Within r2SCAN+U+rVV10, KVI4 (P-1) is found to have a hole mass along the a-axis of 0.52 m_e, an effective mass of holes in a direction inclined at 12° to [011] of 2.0 m_e and an effective mass of holes in a direction inclined at 18° to [01−1] of 24 m_e.

Within DFT (r2SCAN), CaIn2HfO6 (R3, No. 146) is found to have a hole eff. mass (ab plane) of 5.3 m_e and a c-axis hole mass m_h,c of 5.9 m_e.

Within r2SCAN+rVV10, C7H3NO6U (P21/c) is found to have a hole effective mass at 9° from the normal to the bc plane of 3.1 m_e, a hole eff. mass (b direction) of 7.2 m_e and a hole effective mass at 9 degrees from the crystallographic c direction of 9.0 m_e.

Within DFT (r2SCAN), Cs2Pd(SO4)2 (P-1) is found to have a hole mass along the a-axis of 3.6 m_e.

KMo2O6F (C2/c, No. 15) was studied in DFT (r2SCAN), where its valence-band hole effective mass at an angle of 26° to the reciprocal axis c* equals 5.0 m_e, its hole eff. mass (b direction) equals 5.8 m_e and its effective mass of holes in a direction inclined at 5° to [10−1] equals 17 m_e.

K6AuH2F3 (C2/m) was studied in DFT (r2SCAN), where its hole eff. mass (b direction) equals 2.1 m_e and its effective mass of holes in a direction inclined at 22° to [101] equals 2.8 m_e.

Within DFT (r2SCAN), K3La2NdO6 (C2/m, No. 12) is found to have a hole mass 4° off the a-axis of 2.7 m_e, a hole eff. mass (b direction) of 2.9 m_e and a valence-band hole effective mass at an angle of 4° to the reciprocal axis c* of 18 m_e.

Within DFT (r2SCAN), Li3Y2MnS6 (P-1, No. 2) is found to have an effective mass of holes in a direction inclined at 11° to [1−11] of 0.60 m_e, an effective mass of holes at 19° to the b-axis of 3.5 m_e and an effective mass of holes in a direction inclined at 11° to [10−1] of 5.0 m_e.

NaBa2Fe2N3 (C2/c, No. 15) was studied in DFT (r2SCAN), where its effective mass of holes in a direction inclined at 5° to [101] equals 0.46 m_e, its hole eff. mass (b direction) equals 4.2 m_e and its hole effective mass along [10−1] equals 17 m_e.

Within r2SCAN+rVV10, Cs3Sn2I2Cl5 (I4/mmm, No. 139) is found to have a hole eff. mass (ab plane) of 0.17 m_e.

rubidium tetrathiophosphate (Pnma, No. 62) was studied in r2SCAN+rVV10, where its hole eff. mass (b direction) equals 3.3 m_e, its hole mass along the a-axis equals 3.7 m_e and its c-axis hole mass m_h,c equals 7.4 m_e.

FrHF2 (I4/mcm, No. 140) was studied in DFT (r2SCAN), where its hole eff. mass (ab plane) equals 3.3 m_e and its c-axis hole mass m_h,c equals 3.7 m_e.

SmYGeBr2 (P3m1) was studied in r2SCAN+rVV10, where its hole eff. mass (ab plane) equals 0.77 m_e and its c-axis hole mass m_h,c equals 16 m_e.

Within r2SCAN+U+rVV10, NaLiCoBr4 (I-4) is found to have a hole eff. mass (ab plane) of 3.2 m_e and a c-axis hole mass m_h,c of 1.2 m_e.

Sr7ZrSi6O21 (R-3) was studied in DFT (r2SCAN), where its hole eff. mass (ab plane) equals 5.5 m_e and its c-axis hole mass m_h,c equals 4.7 m_e.

Within DFT (r2SCAN), YGaO3 (R-3c, No. 167) is found to have a hole eff. mass (ab plane) of 3.8 m_e and a c-axis hole mass m_h,c of 1.2 m_e.